We ran one-shot HSE06 on r²SCAN+rVV10 orbitals and geometries on a free-standing (111) film of 6 cation layers cut from polar orthorhombic (Pca21) Hf0.5Zr0.5O2 (polar axis c, Hf and Zr in alternate planes, with 1 × (OH⁻ added on the positive face and H⁺ added on the negative face), doped with 1 La for Hf and 1 interstitial H per 45 Å² cell, dopants in the outermost cation layer at the polarization's negative face) (remark: not checked against measurements) and found that its E_sol vs. La2O3 (hexagonal, consumed), H2O (consumed) and HfO2 (monoclinic, released) is -1.742 eV per La.